1. Zn3Cs2GeP4 in C222, orthorhombic: r2SCAN+rVV10 Cs 5p electron count per atom (filled states) 6.0, normalized first moment of the occupied Cs 5p projected density of states about the VBM -9.01 eV, Zn 3d electron count per atom (filled states) 10, normalized first moment of the occupied Zn 3d projected density of states about the VBM -7.14 eV, Ge 4s electron count per atom (filled states) 1.3, normalized first moment of the occupied Ge 4s projected density of states about the VBM -9.95 eV
2. LaNi2Cu3 in P6/mmm: r2SCAN meta-GGA La 5d electron count per atom (filled states) 2.5, centre of gravity of the occupied La 5d states with respect to the Fermi energy -2.94 eV, La 4f electron count per atom (filled states) 0.2, centre of gravity of the occupied La 4f states with respect to the Fermi energy -2.02 eV, Ni 3d electron count per atom (filled states) 8.9, centre of gravity of the occupied Ni 3d states with respect to the Fermi energy -1.58 eV
3. SrPdGa in Pbcm: r2SCAN meta-GGA Pd 4d electron count per atom (filled states) 9.4, centre of gravity of the occupied Pd 4d states with respect to the Fermi energy -3.33 eV, Ga 4s electron count per atom (filled states) 1.3, centre of gravity of the occupied Ga 4s states with respect to the Fermi energy -6.37 eV, Ga 4p electron count per atom (filled states) 2.5, centre of gravity of the occupied Ga 4p states with respect to the Fermi energy -2.53 eV
4. SnZr3C2 MAX phase: r2SCAN meta-GGA Zr 4d electron count per atom (filled states) 2.9, Sn 5s electron count per atom (filled states) 1.5, centre of gravity of the occupied Sn 5s states with respect to the Fermi energy -7.67 eV, Sn 5p electron count per atom (filled states) 2.8, centre of gravity of the occupied Sn 5p states with respect to the Fermi energy -3.01 eV, C 2p electron count per atom (filled states) 3.3
5. TiTlCsF6 in P312, trigonal: r2SCAN meta-GGA Cs 5p electron count per atom (filled states) 6.0, normalized first moment of the occupied Cs 5p projected density of states about the VBM -5.39 eV, Tl 6s electron count per atom (filled states) 1.9, normalized first moment of the occupied Tl 6s projected density of states about the VBM -1.48 eV, Tl 6p electron count per atom (filled states) 0.3, normalized first moment of the occupied Tl 6p projected density of states about the VBM -2.87 eV
6. Sc2PtIn8 in P4/mmm: r2SCAN meta-GGA In 5p electron count per atom (filled states) 2.1, centre of gravity of the occupied In 5p states with respect to the Fermi energy -3.70 eV
7. NiMnZr4P2 in Pm, monoclinic: r2SCAN meta-GGA P 3p electron count per atom (filled states) 3.8, centre of gravity of the occupied P 3p states with respect to the Fermi energy -4.25 eV
8. Ba3SrMg8 in R3m: r2SCAN meta-GGA Ba 5p electron count per atom (filled states) 6.0, centre of gravity of the occupied Ba 5p states with respect to the Fermi energy -14.11 eV
9. Ga4YLa2 in Immm, orthorhombic: r2SCAN meta-GGA Ga 4s electron count per atom (filled states) 1.0, centre of gravity of the occupied Ga 4s states with respect to the Fermi energy -6.39 eV, Ga 4p electron count per atom (filled states) 2.3, centre of gravity of the occupied Ga 4p states with respect to the Fermi energy -2.16 eV
10. ZnBi2Se4 in C2/m, monoclinic: r2SCAN+rVV10 Bi 6s electron count per atom (filled states) 2.0, normalized first moment of the occupied Bi 6s projected density of states about the VBM -10.28 eV, Bi 6p electron count per atom (filled states) 2.3, Zn 3d electron count per atom (filled states) 10, normalized first moment of the occupied Zn 3d projected density of states about the VBM -6.66 eV, Se 4p electron count per atom (filled states) 4.7
11. CuCoLa4 in P21/m, monoclinic: r2SCAN meta-GGA La 5d electron count per atom (filled states) 2.3, centre of gravity of the occupied La 5d states with respect to the Fermi energy -1.36 eV, La 4f electron count per atom (filled states) 0.2, centre of gravity of the occupied La 4f states with respect to the Fermi energy -1.22 eV, Co 3d electron count per atom (filled states) 7.9, centre of gravity of the occupied Co 3d states with respect to the Fermi energy -1.64 eV
12. ZnAuPtPd in P4mm, tetragonal: r2SCAN meta-GGA Zn 3d electron count per atom (filled states) 10, centre of gravity of the occupied Zn 3d states with respect to the Fermi energy -7.16 eV
13. BaAgCmSe3 in Cmcm: r2SCAN+rVV10 Ag 4d electron count per atom (filled states) 9.8, normalized first moment of the occupied Ag 4d projected density of states about the VBM -3.92 eV, Ba 5p electron count per atom (filled states) 6.0, normalized first moment of the occupied Ba 5p projected density of states about the VBM -12.82 eV, Cm 6d PDOS per atom integrated over occupied states 2.0, Cm 5f PDOS per atom integrated over occupied states 7.2
14. Ni12Fe3Ge in P4/mmm, tetragonal: r2SCAN meta-GGA Fe 3d electron count per atom (filled states) 6.6, centre of gravity of the occupied Fe 3d states with respect to the Fermi energy -3.85 eV, Ni 3d electron count per atom (filled states) 8.8, centre of gravity of the occupied Ni 3d states with respect to the Fermi energy -2.43 eV, Ge 4s electron count per atom (filled states) 1.5, centre of gravity of the occupied Ge 4s states with respect to the Fermi energy -9.95 eV
15. In3Pt12Hf in P4/mmm, tetragonal: r2SCAN meta-GGA In 5p electron count per atom (filled states) 2.1, centre of gravity of the occupied In 5p states with respect to the Fermi energy -4.70 eV
16. BiIn6Mg5 in Immm, orthorhombic: r2SCAN meta-GGA Bi 6p electron count per atom (filled states) 3.4, centre of gravity of the occupied Bi 6p states with respect to the Fermi energy -3.27 eV
17. C12H14N4 in P-1, triclinic: r2SCAN+rVV10 C 2p electron count per atom (filled states) 2.8, normalized first moment of the occupied C 2p projected density of states about the VBM -5.63 eV, H 1s electron count per atom (filled states) 0.7, normalized first moment of the occupied H 1s projected density of states about the VBM -6.38 eV, N 2p electron count per atom (filled states) 3.8, normalized first moment of the occupied N 2p projected density of states about the VBM -4.38 eV
18. Na3GaRh2O6 in C2/m: r2SCAN meta-GGA Ga 4s electron count per atom (filled states) 0.6, normalized first moment of the occupied Ga 4s projected density of states about the VBM -6.18 eV, Ga 4p electron count per atom (filled states) 0.7, normalized first moment of the occupied Ga 4p projected density of states about the VBM -5.21 eV, Rh 4d electron count per atom (filled states) 7.4, normalized first moment of the occupied Rh 4d projected density of states about the VBM -2.05 eV
19. Sn4InAg15 in P4/mmm, tetragonal: r2SCAN meta-GGA Ag 4d electron count per atom (filled states) 9.8, centre of gravity of the occupied Ag 4d states with respect to the Fermi energy -5.04 eV, In 5s electron count per atom (filled states) 1.4, centre of gravity of the occupied In 5s states with respect to the Fermi energy -5.94 eV, In 5p electron count per atom (filled states) 2.5, centre of gravity of the occupied In 5p states with respect to the Fermi energy -3.34 eV
20. rhombohedral Co7La2: r2SCAN meta-GGA La 5d electron count per atom (filled states) 2.6, centre of gravity of the occupied La 5d states with respect to the Fermi energy -2.66 eV, La 4f electron count per atom (filled states) 0.2, centre of gravity of the occupied La 4f states with respect to the Fermi energy -1.75 eV, Co 3d electron count per atom (filled states) 7.8, centre of gravity of the occupied Co 3d states with respect to the Fermi energy -2.47 eV
21. Ag8TeSe2 in Cm, monoclinic: r2SCAN meta-GGA Ag 4d electron count per atom (filled states) 9.9, centre of gravity of the occupied Ag 4d states with respect to the Fermi energy -4.57 eV, Te 5s electron count per atom (filled states) 1.9, centre of gravity of the occupied Te 5s states with respect to the Fermi energy -11.86 eV, Te 5p electron count per atom (filled states) 4.7, centre of gravity of the occupied Te 5p states with respect to the Fermi energy -3.48 eV
22. SiSF2 in Pnna: r2SCAN+rVV10 Si 3p electron count per atom (filled states) 1.0, normalized first moment of the occupied Si 3p projected density of states about the VBM -4.85 eV, S 3p electron count per atom (filled states) 4.5, normalized first moment of the occupied S 3p projected density of states about the VBM -2.01 eV, F 2p electron count per atom (filled states) 5.6, normalized first moment of the occupied F 2p projected density of states about the VBM -5.09 eV
23. SnIn4Sr5 in P4/mmm, tetragonal: r2SCAN meta-GGA In 5s electron count per atom (filled states) 1.6, centre of gravity of the occupied In 5s states with respect to the Fermi energy -5.16 eV, In 5p electron count per atom (filled states) 2.6, centre of gravity of the occupied In 5p states with respect to the Fermi energy -1.22 eV, Sn 5s electron count per atom (filled states) 1.8, centre of gravity of the occupied Sn 5s states with respect to the Fermi energy -7.06 eV
24. titanium(IV) fluoride in C2/c, monoclinic: r2SCAN+rVV10 Ti 3d electron count per atom (filled states) 1.8, normalized first moment of the occupied Ti 3d projected density of states about the VBM -2.32 eV, F 2p electron count per atom (filled states) 5.5, normalized first moment of the occupied F 2p projected density of states about the VBM -1.39 eV